Q: What does r2SCAN give for Nb4Mn (I4/m) (+2% biaxial strain in the (001) plane) (remark: without LO-TO splitting)?
A: The highest zone-center phonon frequency is 243 cm-1.

Task: estimate the PBEsol result for SnSi6C7 (R3m) (remark: without LO-TO splitting).
Answer: highest zone-center phonon frequency 938 cm-1

Q: What does PBEsol give for ZrPd$_2$P$_2$ (P$\bar{3}$m1) (remark: without LO-TO splitting)?
A: The highest zone-center phonon frequency is 331 cm-1.

Q: What does MACE-MPA-0 (machine-learned potential) give for CaAc$_2$O$_4$ (I4/mmm) (remark: without LO-TO splitting)?
A: The highest zone-center phonon frequency is 632 cm-1.

Experiment gives unstrained C (diamond, Fd-3m) a highest zone-centre phonon of 1332 cm⁻¹ (single crystal, Raman).
Q: What does r²SCAN+D4 give for diamond (carbon) (+2.4% uniaxial strain parallel to [111]) (remark: without LO-TO splitting)?
A: The highest zone-center phonon frequency is 1325 cm-1.

Task: estimate the HSE06 result for CaAu$_2$SiSTe$_3$ (Cm) (remark: without LO-TO splitting).
Answer: highest zone-center phonon frequency 484 cm-1

Task: estimate the r²SCAN+D3(BJ) result for TiSn$_3$S$_6$Te$_2$ (P3m1) (remark: without LO-TO splitting).
Answer: highest zone-center phonon frequency 352 cm-1

Task: estimate the HSE06 result for Ag$_2$Cu$_3$Zn (P4/mmm) (remark: without LO-TO splitting).
Answer: highest zone-center phonon frequency 198 cm-1